{"formula": "amorphous SiO2 with 4.1 OH per nm²", "case": "MoCl5 adsorbed on a full inhibitor layer of trimethoxy(propyl)silane (bound by Si(nPr)(OMe)3 + H* → SiC5H13O2* + CH4O; 2.8 per nm²), less one molecule per cell,, 1.45 nm² cell", "xc": "r²SCAN+rVV10", "remark": "not checked against measurements; one patch of a glass that a learned potential made; the slab has a lower form", "molecular ΔE_ads (negative for binding) [eV]": -1.16}
{"formula": "beta-Ga2O3", "case": "scandium substituting for gallium, most stable configuration of each charge state", "xc": "DFT-r2SCAN", "remark": "not checked against measurements", "minimum principal component of the elastic dipole tensor for q = 0 (positive = expansive) [eV]": 6.1, "intermediate principal elastic dipole component, charge 0 (sign convention: positive = expansive) [eV]": 7.0, "highest principal component of the elastic dipole tensor, P_max (charge state 0, positive for expansion of the host) [eV]": 7.7}